* bixbyite In2O3 [Ia-3], Se on O's site, neutral: HSE nearest-neighbor Se–In distance 2.41 angstrom, radial force constant of the shortest Se–In pair 12.2 eV/Å², distance between Se and its 2nd closest neighboring In atom 2.48 angstrom, bond-stretching force constant between selenium and its 2nd closest indium atom 9.2 eV/Å², Se–In distance (3rd nearest In atom) 2.50 angstrom, spring constant for stretching between selenium and the 3rd closest indium atom 8.7 eV/Å²